Simulation summary

* gaseous OsH2, name: osmium dihydride: CCSD(T)//ωB97X-D3(BJ) (remark: not checked against measurements) IP_vert 8.29 eV, IP_ad 8.30 eV, adiabatic electron affinity (AEA) 1.43 eV, vertical photodetachment energy of the anion 2.11 eV
* gaseous AlCl(NMe3), name: chloro(trimethylamine)aluminium: B2GP-PLYP-D3(BJ)//ωB97X-D3(BJ) (remark: not checked against measurements) IP_vert 7.26 eV, IP_ad 6.76 eV
* gaseous BMe2(NH3), name: amminedimethylboron: ωB97M-V//ωB97X-D3(BJ) (remark: not checked against measurements) IP_vert 5.34 eV, IP_ad 4.44 eV
* gaseous AlMe2(NCO), name: (isocyanato)dimethylaluminium: PBE0-D3(BJ)//ωB97X-D3(BJ) (remark: not checked against measurements) IP_vert 9.65 eV, IP_ad 9.29 eV, adiabatic electron affinity (AEA) 0.48 eV, vertical photodetachment energy of the anion 1.40 eV
* gaseous SiCl2(SMe), name: dichloro(methanethiolato)silicon: ωB97M-V//ωB97X-D3(BJ) (remark: not checked against measurements) IP_vert 8.18 eV, IP_ad 7.01 eV, electron affinity at the fixed neutral geometry 1.69 eV, adiabatic electron affinity (AEA) 2.72 eV, vertical photodetachment energy of the anion 3.49 eV
* gaseous HfCp(NMe2)3, name: (cyclopentadienyl)tris(dimethylamido)hafnium: PBE0-D3(BJ)//ωB97X-D3(BJ) (remark: not checked against measurements) IP_vert 6.80 eV, IP_ad 6.56 eV
* gaseous ZrCl3(OAc), name: (acetato)trichlorozirconium: B2GP-PLYP-D3(BJ)//ωB97X-D3(BJ) (remark: not checked against measurements) IP_vert 11.31 eV, IP_ad 10.32 eV, electron affinity at the fixed neutral geometry 0.70 eV, adiabatic electron affinity (AEA) 1.20 eV, vertical photodetachment energy of the anion 1.73 eV
* gaseous InMe(OH)2, name: dihydroxo(methyl)indium: CCSD(T)//ωB97X-D3(BJ) (remark: not checked against measurements) IP_vert 10.73 eV, IP_ad 9.72 eV, adiabatic electron affinity (AEA) 0.78 eV, vertical photodetachment energy of the anion 1.70 eV
* gaseous GeH3(iBu), name: isobutylgermane: r2SCAN-D4//ωB97X-D3(BJ) (remark: not checked against measurements) IP_vert 9.93 eV, IP_ad 9.01 eV
* gaseous ZnMeCl, name: chloro(methyl)zinc: PBE0-D3(BJ)//ωB97X-D3(BJ) IP_vert 10.78 eV
* gaseous MoCp2Me, name: bis(cyclopentadienyl)(methyl)molybdenum: r2SCAN-D4//ωB97X-D3(BJ) (remark: not checked against measurements) IP_vert 5.86 eV, electron affinity at the fixed neutral geometry 0.44 eV, adiabatic electron affinity (AEA) 0.69 eV, vertical photodetachment energy of the anion 0.80 eV
* gaseous CFCl2Br, name: bromodichlorofluoromethane: r2SCAN-D4//ωB97X-D3(BJ) (remark: this method's mean absolute error is over its lab check's limit) IP_vert 10.59 eV
* gaseous TiCp(NH2)2, name: diamido(cyclopentadienyl)titanium: B2GP-PLYP-D3(BJ)//ωB97X-D3(BJ) (remark: not checked against measurements) IP_vert 6.07 eV, IP_ad 6.04 eV, adiabatic electron affinity (AEA) -0.11 eV, vertical photodetachment energy of the anion 0.20 eV
* gaseous TaCl, name: tantalum monochloride: ωB97M-V//ωB97X-D3(BJ) (remark: not checked against measurements; includes a large, rough spin-orbit shift; a ground state's spin is unsure) IP_vert 7.68 eV, IP_ad 7.61 eV
* gaseous Mg(OMe)2, name: dimethoxomagnesium: r2SCAN-D4//ωB97X-D3(BJ) (remark: not checked against measurements) IP_vert 8.54 eV, IP_ad 8.58 eV, adiabatic electron affinity (AEA) 0.50 eV, vertical photodetachment energy of the anion 1.31 eV
* gaseous PH2(OMe), name: methoxyphosphine: B2GP-PLYP-D3(BJ)//ωB97X-D3(BJ) (remark: not checked against measurements) IP_vert 9.93 eV, IP_ad 8.76 eV
* gaseous ZnMe(OAc), name: (acetato)(methyl)zinc: B2GP-PLYP-D3(BJ)//ωB97X-D3(BJ) (remark: not checked against measurements) IP_vert 10.24 eV, IP_ad 9.55 eV
* gaseous Ta(NtBu)F, name: (tert-butylimido)fluorotantalum: PBE0-D3(BJ)//ωB97X-D3(BJ) (remark: not checked against measurements) IP_vert 7.17 eV, IP_ad 7.00 eV, electron affinity at the fixed neutral geometry 0.98 eV, adiabatic electron affinity (AEA) 1.20 eV, vertical photodetachment energy of the anion 1.68 eV
* gaseous LaH2(OH), name: dihydrido(hydroxo)lanthanum: PBE0-D3(BJ)//ωB97X-D3(BJ) (remark: not checked against measurements) IP_vert 8.36 eV, adiabatic ionization potential with rearrangement of the cation 6.11 eV, electron affinity at the fixed neutral geometry 0.63 eV, adiabatic electron affinity (AEA) 0.68 eV, vertical photodetachment energy of the anion 0.78 eV
* gaseous SnHCl2, name: dichlorohydridotin: B2GP-PLYP-D3(BJ)//ωB97X-D3(BJ) (remark: not checked against measurements) IP_vert 9.18 eV, IP_ad 8.21 eV, electron affinity at the fixed neutral geometry 2.53 eV, adiabatic electron affinity (AEA) 3.26 eV, vertical photodetachment energy of the anion 3.70 eV
* gaseous ZnBr, name: zinc monobromide: ωB97M-V//ωB97X-D3(BJ) (remark: not checked against measurements) IP_vert 8.75 eV, IP_ad 8.65 eV, electron affinity at the fixed neutral geometry 1.96 eV, adiabatic electron affinity (AEA) 2.23 eV, vertical photodetachment energy of the anion 2.66 eV
* gaseous WCp(CO), name: carbonyl(cyclopentadienyl)tungsten: r2SCAN-D4//ωB97X-D3(BJ) (remark: not checked against measurements; a ground state's spin is unsure) IP_vert 7.09 eV, IP_ad 6.59 eV, electron affinity at the fixed neutral geometry 0.52 eV
* gaseous AsHPh, name: hydrido(phenyl)arsenic: CCSD(T)//ωB97X-D3(BJ) (remark: not checked against measurements) IP_vert 7.68 eV, IP_ad 7.62 eV, electron affinity at the fixed neutral geometry 1.38 eV, adiabatic electron affinity (AEA) 1.45 eV, vertical photodetachment energy of the anion 1.43 eV
* gaseous RuCl2Br2, name: dibromodichlororuthenium: PBE0-D3(BJ)//ωB97X-D3(BJ) (remark: not checked against measurements) IP_vert 9.18 eV, IP_ad 9.14 eV, electron affinity at the fixed neutral geometry 2.95 eV, adiabatic electron affinity (AEA) 3.99 eV, vertical photodetachment energy of the anion 4.48 eV